First-principles data

compound, system, theory, remark, result
a-InGaZnO4 with 6.9 surface OH sites per nm², "those unreacted O-H bonds that were held in place (6 per cell) around the step O-H* + SiMe3(NMe2) → O-SiMe3* + HNMe2, cell area 1.2 nm²", finite-field PBEsol, "not checked against measurements; one small patch, and a learned potential made the glass; each bond is taken as a local mode", "summed infrared intensity of their stretches (before the step, field normal to the surface) 86 km/mol"
Si(110) with adsorbed H covering the rest of the surface, "those unreacted Si-H bonds that were held in place (9 per cell) around the step H2O(g) → OH* + H* (at two bonded surface atoms (bare Si and bare Si)), cell area 1.3 nm²", finite-field PBEsol, not checked against measurements; the product may have lower forms; each bond is taken as a local mode, "summed infrared intensity of their stretches (after the step, field normal to the surface) 64 km/mol"